We ran GGA-PBEsol on MgPbSSe [#187] (biaxially strained by -0.8% in the (0001) plane) and found that its lowest zone-center optical phonon frequency (negative if imaginary) is 38.99 1/cm.